optB88-vdW//rev-vdW-DF2 gives the reaction O2* → 2 O* on Ru(0001) precovered with 2.0 tmm per nm² (1.02 nm² cell, tmm: trimethylenemethane) (remark: the same calculation in rev-vdW-DF2 missed its lab check on clean surfaces' barriers; no saddle, as the path falls straight to the products; the top lies below the separated reactants or products) an energy of the highest point on the proposed reaction path with respect to the isolated adsorbed products of 3.47 eV.